First-principles data

Ta3W2Mo (P2/m, no. 10) by N12 → electronic density of states near the Fermi level (within about 0.2 eV) 0.723 states/eV per atom
TiPd2 (I4/mmm), -2% uniaxial strain along [001] by LDA+SOC → electronic density of states near the Fermi level (within about 0.2 eV) 0.721 states/eV per atom, average band velocity magnitude at EF 3.090 10⁵ m/s
NiSn2 (Fm-3m) by PBEsol → electronic density of states near the Fermi level (within about 0.2 eV) 0.389 states/eV per atom, Voigt–Reuss–Hill shear modulus 34.97 GPa, Young's modulus (Voigt–Reuss–Hill average) 93.50 GPa, polycrystalline Poisson's ratio ν (Hill average) 0.337, polycrystalline longitudinal elastic wave velocity vl 4.146 km/s, S-wave velocity of the polycrystalline material 2.056 km/s
BaAu2GaGe (I-4m2), -2.25% biaxial strain in the (110) plane by PBEsol+D3(BJ) → electronic density of states near the Fermi level (within about 0.2 eV) 0.443 states/eV per atom, E_strain 5.546 meV per atom, avg. in-plane stress (+ = tension) -1.727 GPa
ZrAgZn2 (Fm-3m) by LDA → electronic density of states near the Fermi level (within about 0.2 eV) 0.441 states/eV per atom, average band velocity magnitude at EF 5.151 10⁵ m/s, Voigt–Reuss–Hill shear modulus 48.30 GPa, Young's modulus (Voigt–Reuss–Hill average) 129.1 GPa, elastic stiffness constant C11 173.5 GPa, elastic stiffness constant C12 110.9 GPa
TaPd2 (Immm), -0.75% biaxial strain in the (100) plane by PBEsol → electronic density of states near the Fermi level (within about 0.2 eV) 0.577 states/eV per atom, average band velocity magnitude at EF 5.202 10⁵ m/s, E_strain 1.859 meV per atom, avg. in-plane stress (+ = tension) -2.572 GPa
Au4CuAl (Cmmm, no. 65) by HSE06 → electronic density of states near the Fermi level (within about 0.2 eV) 0.247 states/eV per atom
hcp Ru (P63/mmc), +3% uniaxial strain along [0001], other dimensions held by HSE06 → electronic density of states near the Fermi level (within about 0.2 eV) 0.660 states/eV per atom, average band velocity magnitude at EF 7.970 10⁵ m/s, applied uniaxial stress (σ > 0 for tension) 19.93 GPa